Computed values

compound & space group & system & functional & remark & result \\
\hline
Na$_{3}$Sc$_{3}$Te$_{8}$U & R-3m & - & r²SCAN+rVV10 & - & Te 5p orbital occupancy per atom 4.7; tellurium 5p band centre (filled states only, valence band top at zero) -2.34 eV \\
Cs$_6$VP$_4$ & #186 & - & r²SCAN+rVV10 & - & orbital-resolved DOS at E$_F$ for V 3d (eV⁻¹ per V atom) 0.041; orbital-resolved DOS at E$_F$ for P 3p (eV⁻¹ per P atom) 1.39 \\
Pd$_5$In$_2$Al & #55 & - & r2SCAN & - & average Pd Bader charge -0.67 e; average In Bader charge 0.75 e; average Al Bader charge 1.82 e \\
Ba$_2$YCr$_2$F$_{11}$ & #145 & - & r²SCAN+U & - & electron density-of-states effective mass 9.7 mₑ; conduction-band effective DOS at 300 K 7.6e+20 cm⁻³; separation between the lowest conduction band and the next one of the same spin 0.00 eV; energy separation to the opposite-spin conduction band minimum 1.11 eV; valence-band density-of-states effective mass 19 mₑ; effective density of states at the valence band edge at 300 K 2.1e+21 cm⁻³ \\
Zr$_2$Ti$_3$Si$_4$ & #14 & - & r2SCAN & - & electronic density of states at the Fermi level N(E$_F$) 0.56 per eV per atom \\
Na$_2$LiNpCl$_8$ & #10 & - & HSE06 & - & calculated min. direct gap 1.44 eV \\
Rb$_3$Pa$_2$UN$_6$ & #12 & - & r2SCAN & - & closest U–N contact distance 2.29 Å; closest Pa–N contact distance 2.32 Å; closest Rb–N contact distance 3.11 Å \\
AgAuNb$_2$S$_4$ & #164 & - & r2SCAN & - & Fermi-level density of states g(E$_F$) in the presence of SOC 0.06 per eV per atom \\
CeOsSi$_3$ & #107 & - & r2SCAN & - & closest Os–Si contact distance 2.34 Å; closest Ce–Si contact distance 3.07 Å \\
BaIn$_2$Bi$_2$ & #194 & - & r²SCAN+rVV10 & - & wavelength at the reflectance minimum 400 nm; reflectance at the local minimum of the reflection spectrum 50 % \\
Mg$_4$PdZn$_3$ & #123 & - & r2SCAN & - & ε″ (interband, 0.5 eV) 78; ε″ (interband, 0.75 eV) 109; ε″ (interband, 1 eV) 74; ε″ (interband, 1.25 eV) 40; ε″ (interband, 1.5 eV) 27; ε″ (interband, 2 eV) 13 \\
Cu$_2$In$_2$TeS$_3$ & #5 & - & r2SCAN & - & V$_{zz}$(Cu) 2.41 ×10²¹ V/m²; copper electric field gradient (EFG) asymmetry parameter 0.13; absolute value of eQV_zz/h at the copper nucleus 12.8 MHz; highest ν$_{NQR}$(Cu) 6.43 MHz; V$_{zz}$(In) -1.44 ×10²¹ V/m²; indium electric field gradient (EFG) asymmetry parameter 0.94 \\
Na$_3$LiTi$_2$Se$_6$ & #12 & - & r2SCAN & - & effective mass of electrons 2.20 mₑ \\
KPu4Cl12 & Im-3 & - & r²SCAN+U & - & K 3p orbital occupancy per atom 6.0; occupied K 3p band centre relative to E$_F$ -15.20 eV; Pu 6d orbital occupancy per atom 1.4; Pu 5f orbital occupancy per atom 5.4; occupied Pu 5f band centre relative to E$_F$ -1.89 eV; Cl 3p orbital occupancy per atom 5.4 \\
ScIr$_2$B$_2$ & #139 & Mössbauer hyperfine parameters of 193Ir & r2SCAN & - & δ(Ir) relative to metallic Ir 0.51 mm/s \\
Nb$_4$V$_2$Ga$_3$N$_3$ & #15 & - & r2SCAN & - & electronic density of states at the Fermi level N(E$_F$) 0.42 per eV per atom \\
Sc$_3$Hg$_4$Cd & #166 & - & r2SCAN & - & Sc 3d orbital occupancy per atom 2.1; occupied Sc 3d band centre relative to E$_F$ -1.84 eV; Hg 5d orbital occupancy per atom 9.9; occupied Hg 5d band centre relative to E$_F$ -7.93 eV; Cd 4d orbital occupancy per atom 10; occupied Cd 4d band centre relative to E$_F$ -9.39 eV \\
ScZrRuZn & #216 & - & r2SCAN & - & absorption cross section per unit volume of a small sphere in water from 400 to 700 nm 14 μm²/μm³; absorption cross section per unit volume of a small sphere in water from 700 to 1350 nm 5.9 μm²/μm³ \\
Zr2NbTe4 & C2/m & - & HSE06 & - & calculated electronic band gap 0.00 eV \\
YTa$_3$O$_9$ & #11 & - & GW (G0W0 from r²SCAN) & - & calculated min. direct gap 5.38 eV; Z factor at the valence band edge 0.75; QP weight at the CBM 0.81; calculated band gap with SOC 5.20 eV; calculated E$_g$^dir (with SOC) 5.33 eV \\
NdMgSn & #139 & - & r2SCAN & - & volume per atom 27.4 Å^3/atom \\
Zr2CuBi3 & P-4m2 & - & r2SCAN & metallic, and in good metals electrons carry most of the heat & bulk-to-shear modulus ratio 2.08; v$_l$ 3.71 km/s; transverse elastic wave velocity v$_t$ 2.01 km/s; average elastic wave velocity v$_m$ 2.24 km/s; Debye temperature T$_D$ 232 K; minimal lattice thermal conductivity (k$_{min}$) 0.52 W/m-K \\
Sc$_4$Pt$_2$CuAu & #166 & - & r2SCAN & - & V$_{zz}$(Cu) 0.07 ×10²¹ V/m²; copper electric field gradient (EFG) asymmetry parameter 0.00; absolute value of eQV_zz/h at the copper nucleus 0.387 MHz; highest ν$_{NQR}$(Cu) 0.193 MHz \\
TaNi$_6$Cu & #187 & - & r2SCAN & - & avg. Im ε$_{inter}$ for λ from 800 to 2500 nm 58 \\